Simulation summary

crystal	space group	theory	number of electrons in occupied 5d states per Gd atom	Gd 5d-band center vs. E_F (occupied states) [eV]	number of electrons in occupied 4f states per Gd atom	Gd 4f-band center vs. E_F (occupied states) [eV]	number of electrons in occupied 6s states per Tl atom	Tl 6s-band center vs. E_F (occupied states) [eV]
orthorhombic Gd3Tl5	Cmcm	r2SCAN	2.1	-2.00	7.0	-5.90	1.3	-6.60